r2SCAN+D3(BJ)-ATM gives ZnSeF (C2) (remark: doubtful: it includes the strain energy of another functional's geometry) a ΔH_f of -1.4 eV/atom. PBEsol predicts that ZnHfN2 (I-42d, tetragonal) has a ΔH_f of -1.0 eV/atom. GAM predicts that K2OsRuO6 (R-3m, rhombohedral) (remark: doubtful: it includes the strain energy of another functional's geometry) has a ΔH_f of -0.9 eV/atom. PET-OMat-S+D3(BJ) (machine-learned potential) predicts that hexagonal Ga2S3 has a ΔH_f of -0.8 eV/atom. Measurements on Ga2S3 (Cc) find a formation enthalpy of -1.07 eV/atom (298 K). PBEsol gives CuPS3 (C2/m, monoclinic) a ΔH_f of -0.2 eV/atom. optB88-vdW predicts that ScPtGaAl (Cmc2_1, orthorhombic) (remark: doubtful: it includes the strain energy of another functional's geometry) has a ΔH_f of -0.9 eV/atom. HSE06 predicts that Nb2Al3Pt3 (Pmmn, orthorhombic) has a ΔH_f of -0.7 eV/atom. r2SCAN predicts that Ni5As2 (Ibam, orthorhombic) has a ΔH_f of -0.2 eV/atom. Experiment gives Ni5As2 (P63cm) a formation enthalpy of -251.1 kJ/mol (single crystal, 298.15 K). r2SCAN predicts that Hf3Zr4TiN8 (P3m1) has a ΔH_f of -1.9 eV/atom. LDA gives Li8Ba2BiSb3 (Pm, monoclinic) (remark: doubtful: it includes the strain energy of another functional's geometry) a ΔH_f of -0.8 eV/atom. PET-OMAD-S (machine-learned potential) predicts that BaCa4TeSe4 (C2/m, monoclinic) has a ΔH_f of -1.9 eV/atom. optPBE-vdW predicts that YMoN3 (Cmcm) has a ΔH_f of -1.1 eV/atom. HSE06 gives FrAg3S2 (P-3m1, trigonal) a ΔH_f of -0.5 eV/atom. PBEsol gives CoPdSi4 (R-3m, rhombohedral) a ΔH_f of -0.4 eV/atom. WC predicts that Cd2HgZn3Te6 (P31m, trigonal) (remark: doubtful: it includes the strain energy of another functional's geometry) has a ΔH_f of -0.3 eV/atom. mBEEF predicts that BaZrN2 (I-42d, tetragonal) (remark: doubtful: it includes the strain energy of another functional's geometry) has a ΔH_f of -1.5 eV/atom.